Simulation summary

trinickel silicide in Pm-3m, Ga(Si) / PBEsol on r2SCAN geometries (remark: not checked against measurements) / solution energy (against bulk Ga and bulk Si) 0.77 eV